Task: estimate the HSE result for Pd3Sn in I4/mmm (lattice parameters set to Ni3Sn values).
Answer: density of states within about 0.2 eV of the Fermi level 0.205 states/eV per atom and mean Fermi velocity 12.35 10⁵ m/s

Q: What does optB88-vdW give for Pd3Te2 in R32?
A: The density of states within about 0.4 eV of the Fermi level is 0.395 states/eV per atom.

Task: estimate the r²SCAN result for NbSbP2O10 in P4mm (-0.8% equibiaxial strain in (001)).
Answer: energy relative to the unstrained cell 1.905 meV/atom and mean in-plane stress, positive in tension -3.295 GPa

Task: estimate the LDA result for V5Ge in Cmmm (remark: doubtful: it includes the strain energy of another functional's geometry).
Answer: energy of formation -0.2 eV per atom

Task: estimate the BEEF-vdW result for PtZn2Si in P63/mmc.
Answer: volume 16 Å³ per atom

Q: What does r²SCAN give for PdRuF6 in R-3 (+0.5% equibiaxial strain in (0001))?
A: The largest spin moment on one atom is 1.401 μB, the energy relative to the unstrained cell is 0.108 meV/atom and the mean in-plane stress, positive in tension is 0.229 GPa.

Q: What does HSE give for RuTiAl in I4mm (+6.75% shear deformation between [110] and [001])?
A: The net moment is 0.3 μB per atom.

Q: What does r²SCAN give for CaY2Zn2Au in I4mm?
A: The density is 6.503 g/cm³, the mean distance to the nearest neighbour is 3.061 Å, the lattice constant a is 5.087 Å, the lattice constant c is 21.53 Å and the mean distance from the Zn site to its first shell of neighbours is 3.304 Å.